DFT results

r2SCAN shifted to the HSE06 gap+SOC run on AgFr2AsI6 [Fm-3m, #225] finished: static refractive index n(0) = 2.85, clamped-ion dielectric permittivity ε(∞) = 8.13, refractive index n (λ = 589 nm) = 3.79, direct optical absorption onset E_onset at 1 μm⁻¹ = 1.49 eV, calculated absorption threshold measured from the band-gap energy = 0.78 eV, direct optical absorption onset E_onset at 10 μm⁻¹ = 1.81 eV
r2SCAN shifted to the HSE06 gap run on HfLi2K2S4 [C2/m, #12] finished: static refractive index n(0) = 2.19, clamped-ion dielectric permittivity ε(∞) = 4.81, refractive index n (λ = 589 nm) = 2.33, birefringence Δn at long wavelengths = 0.130, birefringence Δn at 589 nm = 0.204, direct optical absorption onset E_onset at 1 μm⁻¹ = 2.52 eV
r2SCAN+U shifted to the HSE06 gap run on UKCl6 [C2, #5] finished: static refractive index n(0) = 1.67, clamped-ion dielectric permittivity ε(∞) = 2.79, refractive index n (λ = 589 nm) = 1.71, birefringence Δn at long wavelengths = 0.010, birefringence Δn at 589 nm = 0.011, V-number = 22
r2SCAN+rVV10 shifted to the HSE06 gap run on LiK2CsBr4 [Cmcm, #63] finished: static refractive index n(0) = 1.63, clamped-ion dielectric permittivity ε(∞) = 2.66, refractive index n (λ = 589 nm) = 1.66, birefringence Δn at long wavelengths = 0.006, birefringence Δn at 589 nm = 0.006, V-number = 39
r2SCAN+rVV10 shifted to the HSE06 gap run on TiCs2Se4 [C2/m, #12] finished: static refractive index n(0) = 2.22, clamped-ion dielectric permittivity ε(∞) = 4.94, refractive index n (λ = 589 nm) = 2.44, birefringence Δn at long wavelengths = 0.371, birefringence Δn at 589 nm = 0.533, direct optical absorption onset E_onset at 1 μm⁻¹ = 2.66 eV
r2SCAN+rVV10 shifted to the HSE06 gap run on C11H4F3NS [P-1, #2] finished: static refractive index n(0) = 1.89, clamped-ion dielectric permittivity ε(∞) = 3.58, refractive index n (λ = 589 nm) = 1.97, birefringence Δn at long wavelengths = 0.628, birefringence Δn at 589 nm = 0.734, V-number = 15
r2SCAN+rVV10 shifted to the HSE06 gap run on C14H14Cl2N4O4 [P21/c] finished: static refractive index n(0) = 1.78, clamped-ion dielectric permittivity ε(∞) = 3.18, refractive index n (λ = 589 nm) = 1.84, birefringence Δn at long wavelengths = 0.322, birefringence Δn at 589 nm = 0.356, V-number = 17
r2SCAN+rVV10 shifted to the HSE06 gap run on SnCsPS4 [Pnma, #62] finished: static refractive index n(0) = 2.40, clamped-ion dielectric permittivity ε(∞) = 5.78, refractive index n (λ = 589 nm) = 2.59, birefringence Δn at long wavelengths = 0.092, birefringence Δn at 589 nm = 0.209, direct optical absorption onset E_onset at 1 μm⁻¹ = 2.61 eV
r2SCAN shifted to the HSE06 gap run on chalcopyrite SnBeAs2 finished: static refractive index n(0) = 3.31, clamped-ion dielectric permittivity ε(∞) = 10.9, refractive index n (λ = 589 nm) = 3.98, birefringence Δn at long wavelengths = 0.152, birefringence Δn at 589 nm = 0.215, direct optical absorption onset E_onset at 1 μm⁻¹ = 1.77 eV
r2SCAN+U+rVV10 shifted to the HSE06 gap run on FeHF4 [C2/c, #15] finished: static refractive index n(0) = 1.54, clamped-ion dielectric permittivity ε(∞) = 2.37, refractive index n (λ = 589 nm) = 1.56, birefringence Δn at long wavelengths = 0.074, birefringence Δn at 589 nm = 0.078, V-number = 40
r2SCAN+U shifted to the HSE06 gap run on TaNiLi4O6 [C2, #5] finished: static refractive index n(0) = 2.10, clamped-ion dielectric permittivity ε(∞) = 4.41, refractive index n (λ = 589 nm) = 2.23, birefringence Δn at long wavelengths = 0.241, birefringence Δn at 589 nm = 0.294, direct optical absorption onset E_onset at 1 μm⁻¹ = 2.44 eV
r2SCAN+rVV10 shifted to the HSE06 gap run on TlSbO3 [P6322, #182] finished: static refractive index n(0) = 2.07, clamped-ion dielectric permittivity ε(∞) = 4.30, refractive index n (λ = 589 nm) = 2.16, birefringence Δn at long wavelengths = 0.040, birefringence Δn at 589 nm = 0.047, V-number = 16
r2SCAN+rVV10 shifted to the HSE06 gap run on BaGa2Te4 [P4/nbm] finished: static refractive index n(0) = 2.78, clamped-ion dielectric permittivity ε(∞) = 7.74, refractive index n (λ = 589 nm) = 3.24, birefringence Δn at long wavelengths = 0.279, birefringence Δn at 589 nm = 0.354, direct optical absorption onset E_onset at 1 μm⁻¹ = 2.32 eV
r2SCAN shifted to the HSE06 gap run on AlCaGeF [P4/nmm, #129] finished: static refractive index n(0) = 3.27, clamped-ion dielectric permittivity ε(∞) = 10.7, refractive index n (λ = 589 nm) = 3.87, birefringence Δn at long wavelengths = 0.490, birefringence Δn at 589 nm = 0.876, direct optical absorption onset E_onset at 1 μm⁻¹ = 1.57 eV
r2SCAN shifted to the HSE06 gap+SOC run on NpAcO5 [Immm, #71] finished: static refractive index n(0) = 2.04, clamped-ion dielectric permittivity ε(∞) = 4.16, refractive index n (λ = 589 nm) = 2.12, birefringence Δn at long wavelengths = 0.025, birefringence Δn at 589 nm = 0.072, V-number = 14
r2SCAN+U shifted to the HSE06 gap run on hexagonal yttrium orthoferrite [P63cm, #185] finished: static refractive index n(0) = 2.06, clamped-ion dielectric permittivity ε(∞) = 4.26, refractive index n (λ = 589 nm) = 2.14, birefringence Δn at long wavelengths = 0.071, birefringence Δn at 589 nm = 0.086, V-number = 15; vs observed: YFeO3 (Pnma): size of the birefringence = 0.034 (single crystal, n_a - n_b, light along c, wavelengths 1100-1800 nm; later compensator data somewhat smaller, polarization rotation spectrum)